DFT results

Q: What does DFT (r2SCAN) give for CsNa4Au3F12 in Im-3, cubic?
A: The sizes of spin moments (with spin-orbit coupling, Au) is 0.37 μB and the net spin moment (with spin-orbit coupling) is 1.95 μB per formula unit.

Task: estimate the r2SCAN+rVV10 result for CaYSb in I4/mmm, tetragonal.
Answer: sizes of spin moments (with spin-orbit coupling, Y) 0.16 μB and net spin moment (with spin-orbit coupling) 0.54 μB per formula unit